DFT results

Al2In2P2AsSb (space group Pmm2) | HSE03 (remark: doubtful: it includes the strain energy of another functional's geometry) | energy of mixing from In4P2AsSb and Al4P2AsSb in the Pmm2 structure: 10.29 meV/atom